Computed values

Compound & Theory & Remark & Result \\
\hline
Si–amorphous InTaO$_{4}$ interface & dielectric-dependent PBE0 & a learned potential made the glass; this method failed its lab check & theoretical energy gap of the insulator 4.715 eV \\
P4/nmm PrOBr(001)/P6$_{3}$/mmc MgMoN$_{2}$(10-12) interface & r2SCAN+rVV10 & - & work of separation (WoS) 0.65 J/m²; closest atomic contact across the interface 2.45 Å; dipole potential step across the interface 0.10 eV \\
Zr(0001)/rock salt-structured TiN(001) interface & r2SCAN+rVV10 & this method failed its lab check & interfacial cleavage energy 3.29 J/m²; work of adhesion (limited to the metal's work of cohesion) 3.29 J/m² \\
Ta(110)/V-terminated 211 MAX-structured V$_{2}$AlC(0001) interface & r2SCAN+rVV10 & - & interfacial separation 2.30 Å \\
Pm-3m PrMg(100)/P4$_{2}$/nmc HfO$_{2}$(001) interface & r2SCAN+rVV10 & - & closest atomic contact across the interface 2.34 Å; dipole potential step across the interface -1.48 eV \\
Rh/3C-SiC(110) & r2SCAN with HSE06 band edges & this method failed its lab check & n-type Schottky barrier height 0.96 eV; p-type Schottky barrier height 1.26 eV \\
ZnS$_{0.75}$Se$_{0.25}$/ZnS heterostructure on a (001) ZnS substrate & HSE06 with spin–orbit coupling & - & conduction band offset ΔE$_{c}$ (positive if lower in ZnS$_{0.75}$Se$_{0.25}$) 0.063 eV; valence band offset ΔE$_{v}$ (positive if lower in ZnS) 0.313 eV; theoretical bandgap of ZnS$_{0.75}$Se$_{0.25}$ 3.012 eV; theoretical bandgap of ZnS 3.388 eV \\
Cu(111)/sinoite-structured Si$_{2}$N$_{2}$O(010) interface & r2SCAN+rVV10 with HSE06 band edges & - & n-type Schottky barrier height 4.14 eV \\
GaAs$_{0.5625}$Sb$_{0.4375}$/CdS$_{0.6875}$Se$_{0.3125}$ heterostructure on a (110) InP substrate & HSE06 with spin–orbit coupling & this method failed a lab check: barrier for electrons & conduction band offset ΔE$_{c}$ (positive if lower in GaAs$_{0.5625}$Sb$_{0.4375}$) -0.370 eV \\
P4/mmm MnAl(201)/Pm-3m CsPbF$_{3}$(110) interface & r2SCAN+rVV10 & this method failed a lab check: work of separation & work of separation (WoS) 0.84 J/m² \\
Fm-3m Co$_{2}$MnSi(111)/I4/mmm WSi$_{2}$(110) interface & r2SCAN+rVV10 & - & work of separation (WoS) 4.70 J/m²; closest atomic contact across the interface 2.20 Å; contact potential difference -0.43 eV \\
CoIr in contact with amorphous SiO$_{2}$ & DFT (r2SCAN) & a learned potential made the glass & effective work function of the metal on the dielectric 4.775 eV; work function of the separated electrode 4.953 eV; unrelaxed interfacial separation energy per unit area 0.878 J/m² \\